{"formula": "Zr4C3Te2", "sg": "P63/mmc", "xc": "DFT-r2SCAN", "volume [Å³/atom]": 18.5}
{"formula": "IrPt6CuSi4", "sg": "P-43m", "xc": "OFR2", "volume [Å³/atom]": 15.0}
{"formula": "ScNi3", "sg": "P63/mmc", "xc": "DFT-r2SCAN", "volume [Å³/atom]": 12.6}
{"formula": "ZrNbFe3Rh", "sg": "R3m", "xc": "DFT-r2SCAN", "volume [Å³/atom]": 14.8}